copper tantalum selenide (CuTaSe3) (Pnma, no. 62) | r²SCAN | hole effective mass along a 0.52 mₑ | effective hole mass parallel to b 1.2 mₑ | mh* along c 1.8 mₑ
barium rhodium vanadium oxide (BaRhV2O8) (P-3, no. 147) | r²SCAN | effective mass of holes in the a–b plane 4.8 mₑ